Calculated properties

Hg6S5Se (Pmm2) | HSE06 | calculated direct gap Eg,dir: 0.224 eV